Calculated properties

## MoReS4 [P-6m2]
mBEEF results
magnetic moment: 0.1 μB/atom

## Sr3Ta2ZrO9 [P-3m1]
r2SCAN results
density of states within about 0.4 eV of the Fermi level: 0.208 states/eV per atom
shear modulus (Hill average): 85.77 GPa
Young's modulus (Hill average): 223.2 GPa
elastic constant C11: 295.1 GPa
elastic constant C12: 120.7 GPa
elastic constant C13: 145.8 GPa

## Mn3FeZn12 [Im-3m, No. 229]
PBEsol results
density of states within about 0.4 eV of the Fermi level: 0.496 states/eV per atom
spin polarisation near the Fermi level: -14.69 %

## Co2Ag2CuRh [C2/m, No. 12]
PBEsol results
magnetic moment: 0.7 μB/atom

## W2TiS2Se4 [P3m1, No. 156], -3.6% axial strain in the [11-20] direction
rev-vdW-DF2 results
density of states within about 0.2 eV of the Fermi level: 0.245 states/eV per atom
energy relative to the unstrained cell: 14.82 meV/atom
uniaxial stress, positive in tension: -6.650 GPa

## RuCo3CuAl3 [P4mm, No. 99]
HSE06 results
theoretical band gap: 0.0 eV

## Ca2Pb4Se3S3 [P2/m, No. 10]
HSE06 results
theoretical smallest direct gap: 1.532 eV
hole mass (harmonic mean over directions): 0.243 m_e

## NiAg2CuIn2 [P3m1], -4.5% biaxial strain in the (0001) plane
HSE06 results
theoretical band gap: 0.0 eV

## Re3Se2Te4 [P-6m2, No. 187]
rVV10 results
density of states within about 0.2 eV of the Fermi level: 0.831 states/eV per atom
spin polarisation near the Fermi level: 29.50 %
largest spin moment on one atom: 0.711 μB

## CrAu4Mg3 [I4/mmm, No. 139]
BEEF-vdW results
remark: not the ground state
magnetic moment: 0.5 μB/atom

## SrTi2HfO6 [P4/mmm]
PBEsol results
density of states within about 0.2 eV of the Fermi level: 0.457 states/eV per atom

## TiSOCl6 [P-1, No. 2], -1% (001) biaxial strain
rev-vdW-DF2 results
electron effective mass: 2.57 m_e

## MnPtCuAl [F-43m, No. 216], moments aligned ↑↑↓↓
LDA results
density of states within about 0.4 eV of the Fermi level: 0.578 states/eV per atom
largest spin moment on one atom: 3.227 μB

## MnFe2PtNi2 [P4mm]
LDA results
remark: doubtful
density of states within about 0.4 eV of the Fermi level: 1.194 states/eV per atom
largest spin moment on one atom: 2.546 μB

## V2CrRuN4 [P3m1, No. 156], -3.6% axial strain in the [1-100] direction
r2SCAN results
density of states within about 0.2 eV of the Fermi level: 0.572 states/eV per atom
energy relative to the unstrained cell: 18.32 meV/atom
uniaxial stress, positive in tension: -18.68 GPa

## Sb2Si3S9 [P6_3/m, No. 176]
r²SCAN+D3(BJ) results
hole mass (harmonic mean over directions): 2.637 m_e

## Sr2FeIr4Ge3 [P-4m2, No. 115]
MGGAC results
density of states within about 0.2 eV of the Fermi level: 0.481 states/eV per atom
spin polarisation near the Fermi level: -31.34 %
largest spin moment on one atom: 3.255 μB

## Ti4GaSn [P-6m2, No. 187]
HSE06 results
density of states within about 0.2 eV of the Fermi level: 0.517 states/eV per atom

## SrCuMnGe2 [I-4m2, No. 119], +1% axial strain in the [001] direction
HSEsol results
magnetic moment: 0.8 μB/atom

## HfSn2Se6, nanosheet
PBEsol results
remark: doubtful: the gap is so narrow that the bands may be inverted
electron effective mass: 0.40 m_e

## Mn3Fe4 [I4/mmm]
MACE-MPA-0 (machine-learned potential) results
remark: without LO-TO splitting
highest zone-center phonon: 203 cm-1

## Mg2Cd5S5Se2 [Cm, No. 8]
PET-OMat-S (machine-learned potential) results
remark: without LO-TO splitting
highest zone-center phonon: 329 cm-1

## CrIr5 [Cmmm], spins parallel
LDA results
magnetic moment: 0.1 μB/atom

## La2S2Te [I4/mmm]
MACE-MPA-0 (machine-learned potential) results
formation energy: -1.8 eV/atom

## NbMn2Fe [P4/mmm, No. 123]
PBEsol+DMFT results
largest lasting moment of a d shell in the paramagnet: 1.804 μB
largest instantaneous moment of a d shell: 2.329 μB

## Sr2PdCoSi2 [P-4m2, No. 115]
PBEsol+SOC results
magnetic moment: 0.1 μB/atom

## CaPbMo2O8 [I-4, No. 82]
r2SCAN results
volume: 14 Å³/atom

## Sr2HfPtO6 [C2/m, No. 12], pressure: 10 GPa
PBEsol results
remark: doubtful
electron effective mass: 0.48 m_e

## YZr4Mn5 [P4/mmm, No. 123]
PET-OMat-S (machine-learned potential) results
remark: without LO-TO splitting
highest zone-center phonon: 201 cm-1

## CaWSe4 [I4_1/a, No. 88]
LDA results
theoretical smallest direct gap: 0.466 eV

## LuVBiO [Pmma, No. 51]
r2SCAN results
density: 8.916 g/cm³
mean distance to the nearest neighbour: 2.324 Å
lattice constant a: 6.165 Å
lattice constant b: 4.062 Å
lattice constant c: 6.707 Å
mean distance from the Bi site to its 7 nearest neighbours: 3.043 Å

## Pb2BiTaO6 [C2/m, No. 12]
rev-vdW-DF2 results
volume: 15 Å³/atom